At the PBE+U+D3 level, Cu2InAlO4 [C2/m] shows a calculated smallest direct gap of 1.437 eV.
At the HSE06@PBE level, MgCd2S3 [P63mc] shows a calculated smallest direct gap of 2.567 eV.